Relaxed structures from a DFT study of interstitial As in Ta2O5 (C2/c)

They can include metastable forms and reference structures, such as a clean host or a free molecule. Learned potentials proposed many of the starting structures, and made any amorphous part.

A periodic cell (AsO50Ta20, charge +1), relaxed in r2SCAN with forces of up to 0.26 eV/Å left:
71
Lattice="6.4114 -7.3006 0.0282 -7.7548 -2.4335 5.341 -5.068 -7.3006 -5.3974" pbc="T T T"
Ta -0.75 -13.408 -4.122
Ta -3.673 -10.975 -3.956
Ta -3.651 -6.085 -3.966
O -5.436 -6.857 -3.949
O -1.826 -14.937 -3.405
O -1.844 -10.087 -3.366
O 2.017 -11.893 -2.839
O -4.369 -9.459 -2.824
O -0.757 -7.491 -2.663
O -7.14 -9.92 -2.635
O -0.816 -12.453 -2.53
O -3.341 -11.825 -2.037
O 3.123 -9.41 -1.979
O -3.305 -6.972 -1.995
Ta -7.984 -8.492 -1.616
O 0.355 -5.368 -1.455
O -6.103 -12.624 -1.352
Ta -1.474 -10.957 -1.444
Ta -1.458 -6.054 -1.442
Ta -4.346 -13.385 -1.321
Ta 2.072 -10.925 -1.282
O 0.294 -10.224 -1.335
Ta -4.278 -8.517 -1.253
Ta 2.134 -6.053 -1.183
O -6.202 -7.819 -0.993
O -2.538 -14.235 -0.767
O -8.903 -11.873 -0.704
O -2.525 -9.373 -0.727
O -2.435 -4.499 -0.701
O 3.962 -6.95 -0.639
O -5.026 -14.896 -0.187
O -4.87 -5.148 -0.205
O -4.993 -9.995 -0.093
O 1.398 -7.551 -0.126
O 1.399 -2.707 -0.138
O -7.894 -9.611 -0.044
O -7.834 -14.338 0.148
O -1.576 -11.855 0.131
O -1.408 -7.054 0.097
O -1.416 -2.119 0.138
O -10.384 -10.082 0.644
O -4.017 -12.564 0.662
O -3.881 -7.625 0.665
O 2.438 -5.198 0.705
O -3.962 -2.769 0.661
As -6.864 -8.111 0.998
Ta -8.574 -11.046 1.211
Ta -8.615 -6.108 1.191
Ta -2.089 -3.603 1.185
O -6.777 -11.684 1.334
O -0.378 -9.293 1.289
Ta -2.143 -8.528 1.254
O -0.355 -4.397 1.31
Ta -4.982 -11.031 1.436
Ta 1.36 -8.568 1.396
O -6.659 -6.238 1.372
Ta -4.772 -5.976 1.435
O -3.136 -10.089 1.984
O -9.696 -7.632 2
O -3.044 -5.169 2.024
O 0.705 -7.056 2.517
O -5.496 -4.47 2.531
O -5.605 -9.574 2.652
O -2.107 -7.568 2.825
O -8.592 -5.175 2.816
O -4.615 -6.956 3.341
O -4.669 -2.053 3.349
Ta -2.773 -10.938 3.892
O -1.022 -10.203 4.004
Ta -2.772 -6.079 3.968
Ta -5.674 -3.631 4.132

A periodic cell (AsO50Ta20, charge +2, atomic moments summing to 0.7 μB), relaxed in r2SCAN with forces of up to 0.15 eV/Å left:
71
Lattice="6.4114 -7.3006 0.0282 -7.7548 -2.4335 5.341 -5.068 -7.3006 -5.3974" pbc="T T T"
Ta -0.726 -13.374 -4.095
O -5.406 -6.825 -4.001
Ta -3.628 -6.079 -3.976
Ta -3.702 -10.945 -3.934
O -1.808 -14.932 -3.42
O -1.836 -10.104 -3.359
O 2.089 -11.869 -2.86
O -4.364 -9.467 -2.826
O -0.776 -7.528 -2.653
O -7.172 -9.988 -2.624
O -0.793 -12.442 -2.509
O -3.315 -11.83 -2.021
O 3.106 -9.358 -1.978
O -3.293 -6.958 -2.012
Ta -7.919 -8.468 -1.644
O -6.074 -12.663 -1.364
Ta -1.476 -10.937 -1.417
O 0.299 -10.214 -1.353
Ta -1.468 -6.068 -1.439
O 0.352 -5.371 -1.413
Ta -4.308 -13.406 -1.331
Ta 2.071 -10.913 -1.285
Ta -4.311 -8.48 -1.265
O -6.148 -7.824 -1.272
Ta 2.128 -5.988 -1.085
O -2.463 -14.257 -0.694
O -8.891 -11.84 -0.732
O -2.524 -9.378 -0.709
O -2.448 -4.508 -0.724
O 3.944 -6.918 -0.639
O -4.984 -14.896 -0.198
O -4.931 -5.131 -0.22
O -5.006 -9.968 -0.07
O 1.408 -7.567 -0.144
O 1.42 -2.698 -0.126
O -7.891 -9.53 -0.004
O -7.856 -14.312 0.14
O -1.444 -7.043 0.113
O -1.436 -2.118 0.144
O -1.529 -11.832 0.174
O -10.375 -10.085 0.636
O -3.969 -2.782 0.644
O -3.997 -12.544 0.655
O -3.95 -7.61 0.665
O 2.435 -5.196 0.73
Ta -8.615 -11.073 1.2
Ta -2.155 -8.53 1.245
Ta -8.621 -6.03 1.238
Ta -2.1 -3.626 1.186
O -6.775 -11.629 1.318
O -0.39 -9.277 1.296
As -6.756 -8.515 1.272
O -6.727 -6.472 1.324
O -0.361 -4.413 1.303
Ta -4.953 -11.053 1.435
Ta 1.365 -8.581 1.388
Ta -4.843 -5.964 1.412
O -3.171 -10.069 2.003
O -9.594 -7.627 1.958
O -3.099 -5.182 2
O 0.743 -7.057 2.506
O -5.608 -4.521 2.512
O -5.675 -9.48 2.6
O -2.126 -7.564 2.817
O -8.593 -5.117 2.826
O -4.64 -6.949 3.343
O -4.654 -2.076 3.324
Ta -2.791 -10.879 3.942
Ta -2.766 -6.071 3.943
O -1.025 -10.186 4.026
Ta -5.675 -3.619 4.106
